TiPt3SiGe in P-6m2 by MACE-MPA-0 (machine-learned potential) (remark: without LO-TO splitting) -> highest phonon wavenumber at q = 0 (without LO–TO splitting) 240 cm-1
ScIn2Al2N5 in R3m by PET-OMat-S (machine-learned potential) (remark: without LO-TO splitting) -> highest phonon wavenumber at q = 0 (without LO–TO splitting) 737 cm-1
RhSn2 in Fm-3m by HSE12s (remark: without LO-TO splitting) -> highest phonon wavenumber at q = 0 (without LO–TO splitting) 166 cm-1
Ti6Ga2C in Fm-3m by PET-OMat-S (machine-learned potential) (remark: without LO-TO splitting) -> highest phonon wavenumber at q = 0 (without LO–TO splitting) 610 cm-1
HfRhGa in Pnma by DFT (PBEsol) (remark: without LO-TO splitting) -> highest phonon wavenumber at q = 0 (without LO–TO splitting) 274 cm-1
CrPt5As in P4/mmm by PET-OMat-S (machine-learned potential) (remark: without LO-TO splitting) -> highest phonon wavenumber at q = 0 (without LO–TO splitting) 232 cm-1
Ac2SiCl2 in P-3m1 by rev-vdW-DF2 (remark: without LO-TO splitting) -> highest phonon wavenumber at q = 0 (without LO–TO splitting) 249 cm-1
MoPt7 in P-6m2 by DFT (PBEsol) (remark: without LO-TO splitting) -> highest phonon wavenumber at q = 0 (without LO–TO splitting) 190 cm-1
Ba7In3O2 in Cmmm by DFT (PBEsol) (remark: without LO-TO splitting) -> highest phonon wavenumber at q = 0 (without LO–TO splitting) 256 cm-1
Ta7W in R-3m by EAM (force field) (remark: without LO-TO splitting) -> highest phonon wavenumber at q = 0 (without LO–TO splitting) 153 cm-1
Sc2GeTe4 in Fd-3m by SevenNet-0 (machine-learned potential) (remark: without LO-TO splitting) -> highest phonon wavenumber at q = 0 (without LO–TO splitting) 186 cm-1
germanium carbide in P3m1, under 5 GPa pressure by GFN1-xTB (tight binding) (remark: without LO-TO splitting) -> highest phonon wavenumber at q = 0 (without LO–TO splitting) 710 cm-1